Calculated properties

At the r2SCAN level, Nb4W3Mo4 (C2/m) shows a ħω_p of 6.86 eV, a root-mean-square Fermi velocity of 8.06 ×10⁵ m/s, a figure of merit ρ0λ of 8.92 ×10⁻¹⁶ Ω m², a minimum plasma frequency of 6.51 eV, an ωp,max of 7.45 eV and a ρλ along the most favorable axis of 7.47 ×10⁻¹⁶ Ω m².